Simulation summary

DFT (r2SCAN) run on P on Si's site near the interface of SiO2 on Si(001) (model 3), Si side of interface 1, d = 0.3 Å (remark: one site in one model; shallow levels aren't counted) finished: equilibrium charge state at EF = E_VBM of Si = 1 e, defect charge state with the Fermi level at the Si conduction band edge = 0.00 e